First-principles data

When NbNiCuAl [P-6m2] is calculated with r²SCAN, the intrinsic resistivity at 300 K is 59.4 uOhm cm.

When Zr₂AgZn₆ [P6/mmm] is calculated with GGA-PBEsol, the intrinsic resistivity at 300 K is 28.8 uOhm cm.

When BaZnCu [P6̄m2] (on the lattice of BaAuCu) is calculated with r²SCAN, the intrinsic resistivity at 300 K is 25.6 uOhm cm.

When Zr₃NiCu₂Al₃ [P6̄2m] is calculated with r²SCAN, the intrinsic resistivity at 300 K is 58.6 uOhm cm.

When LaY₄Ag [P4/mmm] is calculated with GGA-PBEsol, the intrinsic resistivity at 300 K is 82.3 uOhm cm.

When Hf₂CN [P4/nmm] is calculated with r²SCAN, the intrinsic resistivity at 300 K is 13.1 uOhm cm.

We ran GGA-PBEsol on Be₅Sc [P6/mmm] and found that its intrinsic resistivity at 300 K is 11.3 uOhm cm.

When YNb₂Ge₂ [I4/mmm] is calculated with r²SCAN, the intrinsic resistivity at 300 K is 13.5 uOhm cm.

When TaIr [Cmcm] is calculated with r²SCAN, the intrinsic resistivity at 300 K is 33.0 uOhm cm.

We ran GGA-PBEsol on ZrRuNiMg [F4̄3m] and found that its intrinsic resistivity at 300 K is 17.7 uOhm cm.

When HfIrSn [F-43m] is calculated with GGA-PBEsol, the intrinsic resistivity at 300 K is 59.7 uOhm cm.

When TiV2WN4 [P3m1] (on the lattice of TiTa2WN4) is calculated with r²SCAN (remark: doubtful), the intrinsic resistivity at 300 K is 69.9 uOhm cm.